Simulation summary

LiNbSe3 in R3c by DFT-LDA (remark: doubtful: it includes the strain energy of another functional's geometry) -> enthalpy of formation -0.8 eV/atom